Calculated properties

V2Se3Te [P-6m2] by r²SCAN+D3(BJ) → formation enthalpy -0.70 eV atom⁻¹
Ag2Sc2SSe3 [C2, monoclinic] by HSE06 → calculated band-gap energy 2.62 eV
Rb2NbO3F [I4mm] by r²SCAN+D3(BJ)-ATM (remark: doubtful: it includes the strain energy of another functional's geometry) → formation enthalpy -2.82 eV atom⁻¹
Nb3S2 [I4/mmm, tetragonal] by rVV10 → formation enthalpy -0.80 eV atom⁻¹
NbMo2Cu [Ama2] by PBEsol → density of states N(E) averaged over approximately EF ± 0.2 eV 1.035 states/eV per atom, G_VRH 85.77 GPa, VRH Young's modulus 228.6 GPa, ν_VRH 0.333, speed of sound (longitudinal, polycrystalline) 5.935 km/s, polycrystalline shear wave velocity 2.973 km/s
InGaBi2O8 [P-1, triclinic] by SCAN (remark: doubtful: it includes the strain energy of another functional's geometry) → formation enthalpy -1.27 eV atom⁻¹
Al4N3As [Pmm2, orthorhombic] by PET-MAD-S 1.6 (machine-learned potential) → lowest zone-center optical phonon frequency (negative if imaginary) 152.8 cm⁻¹
BaSrPd2Al4 [Amm2, orthorhombic] by r²SCAN+SOC → mean atomic volume 23.6 Å^3/atom
SnGe4SiN8 [R3m] by evGW@r²SCAN → calculated band-gap energy 2.76 eV
AgZnHgI5 [P1] by MACE-MPA-0+D3(BJ) (machine-learned potential) → polycrystalline shear wave velocity 0.959 km/s, Debye temperature from elastic wave velocities 94.61 K
GdSnS [P4/nmm, tetragonal] by HSE06 → calculated band-gap energy 0.00 eV
CaLaZn4 [Imm2, orthorhombic] by r2SCAN → lowest zone-center optical phonon frequency (negative if imaginary) 62.86 cm⁻¹
Sc4TiVNi6 [C2/m] by optB86b-vdW → density of states N(E) averaged over approximately EF ± 0.4 eV 0.875 states/eV per atom
AuCu2Sn [I-4m2] by r2SCAN → mean atomic volume 15.7 Å^3/atom
HfZr5In3N3 [Cm, monoclinic] by r2SCAN → formation enthalpy -1.20 eV atom⁻¹
In6GaNAs6 [R3m, rhombohedral] by HSE06 → density of states N(E) averaged over approximately EF ± 0.4 eV 0.062 states/eV per atom
CsLaSSe [R3m, rhombohedral] by EV93 → calculated band-gap energy 2.75 eV
AuZn [P-6m2, hexagonal], in the unit cell of AuAl by HSE12s → calculated band-gap energy 0.00 eV; vs expt.: unstrained AuZn (CsCl type, Pm-3m): band gap 0 eV (a metal, no gap)
zirconium disilicide [P6_222, hexagonal] by HSE06 → density of states N(E) averaged over approximately EF ± 0.2 eV 0.333 states/eV per atom
Ir5Al4Ge [P4/mmm, tetragonal] by HSE06 (remark: doubtful) → density of states N(E) averaged over approximately EF ± 0.2 eV 0.187 states/eV per atom
RhCu4 [C2/m, monoclinic] by PBEsol → lattice constant a 4.466 Å, lattice parameter b 2.581 Å, lattice parameter c 10.44 Å, density ρ 9.952 g/cm3, ⟨dNN⟩ 2.519 Å, average distance between Rh and its 12 nearest neighbours 2.595 Å
CaMgS2 [P4/mmm] by RPA@r²SCAN (remark: doubtful: it includes the strain energy of another functional's geometry) → formation enthalpy -2.09 eV atom⁻¹
Na2PbSnCl6 [R3, rhombohedral] by r2SCAN → electron band mass 1.14 m_0
MgInAlSe4 [I-4, tetragonal] by DD-RSH-CAM → calculated band-gap energy 3.34 eV